First-principles data

monoclinic WP4(001) slab (#15), 5.4 Å thick
functional: r2SCAN
mean density of states in a window of roughly ±0.2 eV centred on EF: 0.522 states/eV per atom

monoclinic Sn2Zn2Sr (#11)
functional: r²SCAN+rVV10
mean density of states in a window of roughly ±0.2 eV centred on EF: 0.185 states/eV per atom

BaSr2Au6 (P6/mmm), (10-10) surface, 21.4 Å film
functional: PBEsol
remark: doubtful
mean density of states in a window of roughly ±0.2 eV centred on EF: 0.286 states/eV per atom

tetragonal AlIr2Mo(110) slab (#123), 4.0 Å thick
functional: HSE06
mean density of states in a window of roughly ±0.2 eV centred on EF: 0.611 states/eV per atom

Ni4Ir, (100)-cut slab, approx. thickness: 8 Å, orientation: {310} (parent cubic basis), substitution: Cu for outermost Ni
functional: vdW-DF-cx
mean density of states in a window of roughly ±0.2 eV centred on EF: 1.587 states/eV per atom
electron spin polarization in an energy window around EF: -17.77 %
maximum atom-resolved spin moment: 0.592 μB

monoclinic HfScTe4 (#10), nanosheet, 3-layer
functional: HSE12
mean density of states in a window of roughly ±0.2 eV centred on EF: 0.278 states/eV per atom

WVNbTa, (110)-cut slab, slab thickness of about 11 Å
functional: HSE06
mean density of states in a window of roughly ±0.2 eV centred on EF: 0.889 states/eV per atom

monoclinic Pd2Ca5(001) slab (#15), 3.8 Å thick
functional: r²SCAN+D3(BJ)-ATM
mean density of states in a window of roughly ±0.2 eV centred on EF: 0.541 states/eV per atom